RPBE on rescaled rev-vdW-DF2 geometries gives subsurface interstitial S under the Si-terminated CoSi2(111) surface (2.0 S atoms/nm², most stable site 2.58 to 5.16 Å deep) (remark: the same calculation in rev-vdW-DF2 missed its lab check on pure metals; the thin clean slab is slightly more stable with its upper planes slid; metastable, as a structure with a displaced host atom lies over 1 eV lower) an absorption energy (S referenced to gas-phase H2S − H2, negative = exothermic) of 3.55 eV and an energy with respect to surface-adsorbed S of 4.24 eV. PBEsol predicts that an ordered alloy with C on 1 of 32 Si sites in silicon (space group Fd-3m, No. 227) (neutral Si31C supercell, space group I-43m, (111)[11-2] shear, all other stress components relaxed) has a shear stress (true) at 21% applied shear strain of 6.17 GPa, a shear stress (true) at 24.5% applied shear strain of 6.51 GPa, a shear stress (true) at 26.5% applied shear strain of 6.57 GPa, a shear stress (true) at 28% applied shear strain of 6.55 GPa, a shear stress (true) at 29.8% applied shear strain of 6.38 GPa and a shear stress (true) at 31.5% applied shear strain of 6.20 GPa. rev-vdW-DF2//r2SCAN+rVV10 predicts that HfI4 adsorbed on a full inhibitor layer of acetic acid (bound by AcOH + NH2* → C2H3O2* + NH3; 4.3 per nm²), less one molecule per cell, on amorphous Si3N4 with 4.3 NH2 and 4.3 NH per nm² (1.16 nm² cell) (remark: not checked against measurements; one patch of a glass that a learned potential made; the slab has a lower form) has a ΔE_ads for the molecularly adsorbed state (negative = stable) of -1.44 eV. transition-state theory on RPBE//r2SCAN+rVV10 gives the etch step (*O)2Si(OH)2 + HBr(g) → (*O)2SiBr(OH) + H2O(g) (HBr replacing OH) on hydroxylated α-quartz SiO2(0001) with 9.7 geminal silanols per nm² (1.44 nm² surface cell) (remark: r2SCAN+rVV10 missed its lab check on barriers) a log10 of the rate per empty site in s⁻¹ for gas-phase reactant at 1 Torr crossing the barrier at 25 °C of -22.2, a log10 of the rate per empty site in s⁻¹ for gas-phase reactant at 1 Torr crossing the barrier at 250 °C of -11.7 and a log10 of the rate per empty site in s⁻¹ for gas-phase reactant at 1 Torr crossing the barrier at 600 °C of -6.1. optB88-vdW//r2SCAN+rVV10 predicts that the reaction Ru(tmm)(CO)3 → C7H5O3Ru* + H* (by C-H scission; Ru(tmm)(CO)3 = tricarbonyl(trimethylenemethane)ruthenium) at a full inhibitor layer of acetic acid (bound by AcOH → C2H3O2* + ½ H2; 6.8 per nm²), less one molecule per cell, on bare Co(0001) (1.47 nm² cell) (remark: not checked against measurements; an unconfirmed saddle; the inhibitors move aside, over an unknown barrier; the top may be a constrained point on the way into the layer) has a TS energy relative to separated reactants of 1.00 eV, an activation energy from the adsorbed state of 1.86 eV and a transition-state destabilization by the inhibitor (positive if raised), inhibited minus uninhibited surface at their respective best sites of 2.96 eV. RPBE//r2SCAN+rVV10 gives the reaction HfCl4 → HfCl3* + Cl* (dissociative adsorption) on bare bixbyite In2O3(111) (1.78 nm² surface cell) (remark: not checked against measurements; other bonds change too) a reactant adsorption energy (negative if bound) of -0.81 eV and an energy of reaction, from isolated reactants to product of -0.82 eV. rev-vdW-DF2 gives NH2NH/Mo(110) with 1.1 preadsorbed C6H5C2H5 per nm² (1.75 nm² cell, PhEt: ethylbenzene) (remark: this method missed its lab check on clean surfaces; the clean surface's cell may differ in width) an adsorption energy difference from the bare surface (positive if weaker) of 0.13 eV. PBEsol predicts that Co on Rh's site at the 1/2⟨110⟩ edge dislocation in metallic rhodium (space group Fm-3m, No. 225) (slip vector 1/2⟨110⟩ on (111), line sense along ⟨112⟩, one defect per 9.3 Å of dislocation length) (remark: the same calculation in r2SCAN missed its lab check in other metals) has an E_b to the dislocation, positive if attractive of 0.33 eV. r2SCAN predicts that an In atom (bonded to 5 O; 3.65 Å from the defect) at an O vacancy (charge 0; the missing O was bonded to 1 In, 1 Ga and 2 Zn; nearest metals In at 1.7 Å, Zn at 1.9 Å, Zn at 2.1 Å, Ga at 2.6 Å and In at 3.3 Å) in amorphous InGaZnO4 (a-InGaZnO4) (remark: not checked against measurements; a learned potential made the glass; with the core hole its sign may differ) has an In 1s BE shift (initial state only) vs. mean In BE of the defect-free film of 0.07 eV and an In 1s binding energy shift in the initial-state approximation, relative to the same atom without the defect of 0.08 eV. rev-vdW-DF2 gives the adsorbate reaction NH* + O* ⟶ OH* + N* on the (0001) surface of ruthenium (remark: not checked against measurements) a reaction energy with each species adsorbed separately of 0.55 eV. optB88-vdW//rev-vdW-DF2 gives cleavage of hydrogen from surface-bound SiHBr2, with SiBr2 and H both staying adsorbed, on tetragonal MoSi2(112) terminated by silicon (remark: the same calculation in rev-vdW-DF2 missed its lab check) an activation energy from the adsorbed reactant of 0.63 eV. LDA on r2SCAN geometries gives slip by [001] on (110) in copper dialuminide (space group I4/mcm, No. 140) (interplanar spacing 1.35 Å at the slip plane) (remark: not checked against measurements) an unstable stacking fault energy γ_usf with relaxation only normal to the slip plane of 766 mJ/m².